DFT results

Crystal; Symmetry; Case; Theory; Remark; Surface energy [J m-2]
(100)-oriented BiInNi2 surface; No. 31; 8.1 Å thick film; r2SCAN meta-GGA; doubtful: it includes the strain energy of another functional's geometry; 0.91